Computed values

cubic LiMgAgSn [#216]
functional: PET-MAD-S 1.6 (machine-learned potential)
compression modulus: 56 GPa

WMoTe4 [Pm]
functional: rev-vdW-DF2
near-Fermi-level density of states (DOS, window half-width ≈ 0.4 eV): 0.308 states/eV per atom

trigonal HfSnS₄ [#164], biaxial ε∥ = +0.8%, (0001) plane
functional: HSE06@PBE
calculated lowest direct band-gap energy E_dir: 2.551 eV

Bi2Te3, sheet
functional: DFT-LDA
CBM depth below vacuum: 4.52 eV

hexagonal WMoS₄ [#187], uniaxial strain ε = +1% along [0001]
functional: r2SCAN+D3(BJ)
lowest optical phonon frequency at Γ (imaginary shown as negative): 27.19 cm⁻¹

Pb2BiTaO6 [P4/mmm]
functional: DFT-LDA
unit-cell parameter a: 4.176 Å
lattice constant c: 8.398 Å
density ρ: 10.21 g cm⁻³
mean NN distance: 2.210 Å

orthorhombic MnFePtNi [#47], biaxial ε∥ = -2.4%, (001) plane
functional: DFT (PBEsol)
total magnetic moment per atom: 0.00 Bohr magnetons per atom

trigonal In₈TeS₃Se₄ [#156]
functional: SevenNet-0+D3(BJ) (machine-learned potential)
remark: without LO-TO splitting
maximum zone-center phonon frequency (no LO-TO splitting): 273 cm⁻¹

cubic V₄Co₇Ge₆ [#229]
functional: DFT (PBE)
largest atomic spin magnetic moment: 0.900 Bohr magnetons

tetragonal WMoO₆ [#99], biaxial ε∥ = -0.75%, (001) plane
functional: DFT (PBE)
mean atomic volume: 14.4 Å^3/atom

monoclinic CrPtS₄ [#10], uniaxial strain ε = +0.75% along [001]
functional: DFT (PBE)
near-Fermi-level density of states (DOS, window half-width ≈ 0.2 eV): 0.422 states/eV per atom
spin polarisation near the Fermi level: 31.37 %
largest atomic spin magnetic moment: 2.934 Bohr magnetons

Li2ScTa [Pmm2]
functional: vdW-DF2
remark: doubtful: the average over energy may be far from the value at the Fermi level itself, and can even change the other way
near-Fermi-level density of states (DOS, window half-width ≈ 0.2 eV): 0.916 states/eV per atom

tetragonal SrPbH₄ [#129]
functional: r2SCAN+D3(BJ)
formation enthalpy: -0.20 eV per atom

GaAlSeS [P3m1], +2.4% biaxial strain in the (0001) plane, other dimensions held
functional: HSE06@PBE
calculated lowest direct band-gap energy E_dir: 1.993 eV

InGaN2 [P3m1], +0.5% biaxial strain in the (10-10) plane
functional: GFN1-xTB (tight binding)
mean atomic volume: 15.1 Å^3/atom

orthorhombic Sc₂InGaN₄ [#47]
functional: PET-OMat-S (machine-learned potential)
remark: without LO-TO splitting
maximum zone-center phonon frequency (no LO-TO splitting): 602 cm⁻¹

L12 NiAu₃
functional: DFT (PBEsol)
avg. Fermi velocity vF: 4.970 10⁵ m/s
Voigt–Reuss–Hill shear modulus: 29.53 GPa
Young's modulus E in the Hill approximation: 84.09 GPa
c11: 206.3 GPa
c12: 172.5 GPa
c44: 42.88 GPa

tetragonal La₂AuCoSb₄ [#115]
functional: PET-OMat-S (machine-learned potential)
compression modulus: 63 GPa

cubic Cd₂MnWO₆ [#225]
functional: PBE+U
total magnetic moment per atom: 0.00 Bohr magnetons per atom

W4FeNiB4 [C2/m]
functional: MACE-MPA-0 (machine-learned potential)
remark: without LO-TO splitting
maximum zone-center phonon frequency (no LO-TO splitting): 625 cm⁻¹

rhombohedral MnCo [#166], uniaxial strain ε = +1% along [11-20]
functional: MACE-MPA-0 (machine-learned potential)
strain energy per atom: 0.816 meV/atom
σ (uniaxial, tension positive): 2.373 GPa

trigonal ScInAlN₃ [#156], uniaxial strain ε = +1.5% along [11-20]
functional: r2SCAN meta-GGA
unit-cell parameter a: 3.124 Å
lattice constant c: 30.47 Å
density ρ: 5.841 g cm⁻³
mean NN distance: 2.160 Å
shortest center-to-vertex distance in the Sc coordination polyhedron: 2.200 Å
maximum first-shell bond length around scandium: 2.246 Å

Pb2HgSe3 [P-3m1]
functional: DFT (PBE)
density ρ: 8.397 g cm⁻³
mean NN distance: 3.017 Å
unit-cell parameter a: 4.320 Å
lattice constant c: 10.42 Å
average distance from the Hg site to its 6 nearest neighbors: 2.947 Å

WVSSe3 [P3m1], on the lattice of WMoSSe3
functional: DFT-LDA
near-Fermi-level density of states (DOS, window half-width ≈ 0.2 eV): 0.430 states/eV per atom
spin polarisation near the Fermi level: -6.91 %
largest atomic spin magnetic moment: 0.474 Bohr magnetons